First-principles data

Within PET-MAD-S 1.6 (machine-learned potential), SrAl2GaGe (Imm2) (remark: without LO-TO splitting) is found to have a highest-frequency Γ mode without LO–TO splitting of 318 1/cm.
H2Sb2ZrO6 (P-3m1) was studied in rVV10 (remark: doubtful: it relaxed to a cell whose proportions differ from the given one's by over 8%; without LO-TO splitting), where its highest-frequency Γ mode without LO–TO splitting equals 1935 1/cm.
SrCa3Ge2O8 (Pm) (lattice fixed to that of SrCa3Sn2O8) was studied in r²SCAN (remark: without LO-TO splitting), where its highest-frequency Γ mode without LO–TO splitting equals 635 1/cm.
Ru3CuSi2 (P4/mmm) was studied in PET-MAD-S 1.6 (machine-learned potential) (remark: without LO-TO splitting), where its highest-frequency Γ mode without LO–TO splitting equals 372 1/cm.
Within GGA-PBEsol, Mg4CuGa (I422) (remark: without LO-TO splitting) is found to have a highest-frequency Γ mode without LO–TO splitting of 266 1/cm.
Ag2Pb2S3 (C2/m) was studied in r²SCAN (remark: without LO-TO splitting), where its highest-frequency Γ mode without LO–TO splitting equals 272 1/cm.
Within GGA-PBEsol, Bi2O2Se (bismuth oxyselenide) (I4/mmm) (+1.5% uniaxial strain parallel to [001]) (remark: without LO-TO splitting) is found to have a highest-frequency Γ mode without LO–TO splitting of 434 1/cm.
Ni3In2Ge (P6/mmm) was studied in MACE-MPA-0 (machine-learned potential) (remark: without LO-TO splitting), where its highest-frequency Γ mode without LO–TO splitting equals 258 1/cm.